DFT results

We ran r2SCAN+rVV10 on GeTe2 [P-3m1, no. 164] and found that its formation energy from the elements is 0.05 eV atom⁻¹.

We ran r2SCAN+rVV10 on Cs3Nb2S11 [P21/c] and found that its formation energy from the elements is -1.04 eV atom⁻¹.

When SnZnAsP [I2_12_12_1, no. 24] is calculated with DFT-r2SCAN, the formation energy from the elements is -0.26 eV atom⁻¹.

We ran r2SCAN+U on NiCdP2O7 [C2, no. 5] and found that its formation energy from the elements is -2.16 eV atom⁻¹.

When Ti2In2N [P63/mmc] is calculated with DFT-r2SCAN, the formation energy from the elements is -0.94 eV atom⁻¹.

When Ga3Ca3N5 [P-1, no. 2] is calculated with DFT-r2SCAN, the formation energy from the elements is -0.85 eV atom⁻¹.

We ran DFT-r2SCAN on Er5P4S [I4/m, no. 87] and found that its formation energy from the elements is -2.01 eV atom⁻¹.

We ran r2SCAN+rVV10 on AlY5Te4 [I4/m, no. 87] and found that its formation energy from the elements is -1.37 eV atom⁻¹.